DFT results

According to r2SCAN+rVV10, Gd-doped polar orthorhombic HfO2 (Pca2₁) with Gd on 12.5% of cation sites and charge-compensating vacancies on 3.12% of O sites (fully relaxed, single Hf28Gd4O62 SQS) (remark: not checked against measurements) has a unit-cell dimension a of 5.256 Å, a lattice parameter b of 5.065 Å and a cell parameter c of 5.118 Å.